## LiInRuH6 in P312
r²SCAN+D3(BJ)-ATM results
ε<sub>s</sub>: 18.8